We ran transition-state theory on ωB97M-V//r2SCAN+rVV10 on the etch step (*Si)SiF3 → *SiF + SiF2(g) (SiF2 leaving; once the site has reacted with 2 F2) on Si(100) 2×1 with both atoms of every dimer bearing one F (1.18 nm² supercell) (remark: r2SCAN+rVV10 missed its lab check on barriers; the products lie above the transition state) and found that its log10(k/s⁻¹) for barrier crossing at 25 °C is -22.4, its log10(k/s⁻¹) for barrier crossing at 250 °C is -7.2 and its log10(k/s⁻¹) for barrier crossing at 600 °C is 0.9.